{"compound": "WSiC2", "space_group": "P3m1", "system": "boron substitutional on carbon (next to 4 Si), 1 in 16", "method": "DFT (r2SCAN)", "ΔE_sub [eV]": 1.21}
{"compound": "CdSiN2", "space_group": "R3m", "system": "oxygen substitutional on nitrogen (4-fold site), 1 in 14", "method": "PBE+D3", "remark": "doubtful: it includes the strain energy of another functional's geometry", "ΔE_sub [eV]": -3.13}
{"compound": "TaSiC2", "space_group": "P63mc", "system": "bismuth substitutional on silicon, 1 in 8", "method": "r2SCAN+rVV10", "remark": "doubtful: it includes the strain energy of another functional's geometry", "ΔE_sub [eV]": 3.77}
{"compound": "AlSc2N3", "space_group": "P-3m1", "system": "carbon substitutional on nitrogen (next to 3 Al and 3 Sc), 1 in 12", "method": "SevenNet-0+D3(BJ) (machine-learned potential)", "ΔE_sub [eV]": 3.28}
{"compound": "WTaTe4", "space_group": "P-6m2", "system": "Nb substituting for W, 1 in 4", "method": "MACE-MPA-0 (machine-learned potential)", "remark": "doubtful: it includes the strain energy of another functional's geometry", "ΔE_sub [eV]": -0.87}
{"compound": "TaNb2Co3", "space_group": "P4/mmm", "system": "W substituting for Nb, 1 in 8", "method": "DFT-PBEsol", "ΔE_sub [eV]": 0.70}
{"compound": "Li3Zn", "space_group": "Fm-3m", "system": "Bi substituting for Zn, 1 in 8", "method": "DFT-PBEsol", "ΔE_sub [eV]": -1.75}
{"compound": "PtSTe", "space_group": "P-3m1", "system": "antimony substitutional on tellurium, 1 in 8", "method": "r2SCAN+D3(BJ)-ATM", "ΔE_sub [eV]": 0.11}
{"compound": "SnS2", "system": "Br substituting for S in a sheet, 1 in 24", "method": "DFT-PBE", "remark": "doubtful", "ΔE_sub [eV]": -0.15}
{"compound": "TaNbAl6", "space_group": "C2/m", "system": "Ge substituting for Al (next to 8 Al, 1 Nb and 3 Ta), 1 in 18", "method": "revPBE", "remark": "doubtful: it includes the strain energy of another functional's geometry", "ΔE_sub [eV]": 0.82}
{"compound": "Ni3Co2Si10", "space_group": "C2/m", "system": "iron substitutional on nickel (site 2 of 2), 1 in 6", "method": "DFT-PBE", "ΔE_sub [eV]": -0.15}
{"compound": "ScMg3", "space_group": "Pm-3m", "system": "lead substitutional on magnesium, 1 in 24", "method": "DFT-PBE", "remark": "doubtful: it includes the strain energy of another functional's geometry", "ΔE_sub [eV]": -0.76}
{"compound": "Al5Mo", "space_group": "P-1", "system": "germanium substitutional on aluminum (next to 9 Al and 3 Mo), 1 in 30", "method": "PET-OMat-S (machine-learned potential)", "ΔE_sub [eV]": 0.63}
{"compound": "Al3GaP2As2", "space_group": "Pm", "system": "tin substitutional on gallium, 1 in 4", "method": "DFT (LDA)", "remark": "doubtful: it includes the strain energy of another functional's geometry", "ΔE_sub [eV]": 1.37}
{"compound": "AlGaCu2S4", "space_group": "I-4", "system": "germanium substitutional on aluminum, 1 in 4", "method": "DFT-PBE", "ΔE_sub [eV]": 2.68}
{"compound": "HfTi3O8", "space_group": "C222", "system": "V substituting for Ti (site 1 of 2), 1 in 9", "method": "DFT (r2SCAN)", "remark": "doubtful: it includes the strain energy of another functional's geometry", "ΔE_sub [eV]": 2.46}
{"compound": "ThSbTe", "space_group": "P4/nmm", "system": "barium substitutional on thorium, 1 in 8", "method": "DFT-PBEsol", "ΔE_sub [eV]": -0.81}
{"compound": "SnSSe", "space_group": "P3m1", "system": "Cl substituting for S (site 1 of 2), 1 in 8", "method": "PET-OMat-S+D3(BJ) (machine-learned potential)", "ΔE_sub [eV]": -0.55}
{"compound": "CoMnB4", "space_group": "Pmm2", "system": "aluminum substitutional on cobalt, 1 in 4", "method": "DFT-PBEsol", "ΔE_sub [eV]": 1.92}
{"compound": "ZrPtGe", "space_group": "F-43m", "system": "Ta substituting for Zr, 1 in 8", "method": "r2SCAN+rVV10", "remark": "doubtful: it includes the strain energy of another functional's geometry", "ΔE_sub [eV]": 2.53}
{"compound": "ZnCd2Te3", "space_group": "Cm", "system": "antimony substitutional on zinc, 1 in 5", "method": "DFT-PBEsol", "ΔE_sub [eV]": 2.35}
{"compound": "TaAgCu2Se4", "space_group": "P-42m", "system": "tin substitutional on tantalum, 1 in 4", "method": "MACE-MPA-0 (machine-learned potential)", "ΔE_sub [eV]": 3.05}
{"compound": "Al4Cu3LiO8", "space_group": "C2", "system": "germanium substitutional on aluminum (site 1 of 3), 1 in 8", "method": "DFT (r2SCAN)", "remark": "doubtful: it includes the strain energy of another functional's geometry", "ΔE_sub [eV]": 5.80}
{"compound": "Ga3InSe3S", "space_group": "P3m1", "system": "iodine substitutional on selenium (site 1 of 3), 1 in 12", "method": "DFT (LDA)", "remark": "doubtful: it includes the strain energy of another functional's geometry", "ΔE_sub [eV]": 1.00}
{"compound": "Ag7Li", "space_group": "Fm-3m", "system": "nickel substitutional on silver (next to 12 Ag), 1 in 28", "method": "DFT (LDA)", "ΔE_sub [eV]": 0.60}
{"compound": "Ge7Si5", "space_group": "P1", "system": "Sb substituting for Ge (next to 3 Ge and 1 Si), 1 in 21", "method": "PET-OMAD-S (machine-learned potential)", "ΔE_sub [eV]": 0.73}
{"compound": "SnAgSe2", "space_group": "R-3m", "system": "chlorine substitutional on selenium, 1 in 14", "method": "DFT-PBE", "ΔE_sub [eV]": -0.49}
{"compound": "Pd2CeSi2", "space_group": "I4/mmm", "system": "gallium substitutional on silicon, under -1.6% of biaxial strain in the (001) plane, 1 in 10", "method": "RPBE", "remark": "doubtful: it includes the strain energy of another functional's geometry", "ΔE_sub [eV]": 0.61}
{"compound": "Zn2Cd2S3Se", "space_group": "P3m1", "system": "mercury substitutional on zinc (site 1 of 2), 1 in 8", "method": "DFT-PBEsol", "ΔE_sub [eV]": 1.13}
{"compound": "Ti3HfSi8", "space_group": "C222", "system": "zirconium substitutional on titanium (site 2 of 2), 1 in 6", "method": "DFT (LDA)", "ΔE_sub [eV]": 0.11}
{"compound": "Mo2K3O7I", "space_group": "P63/mmc", "system": "vanadium substitutional on molybdenum, 1 in 4", "method": "revPBE", "remark": "doubtful: it includes the strain energy of another functional's geometry", "ΔE_sub [eV]": 0.51}
{"compound": "InGa3P4", "space_group": "R3m", "system": "S substituting for P (site 2 of 4), 1 in 16", "method": "PET-OMat-S (machine-learned potential)", "ΔE_sub [eV]": -0.08}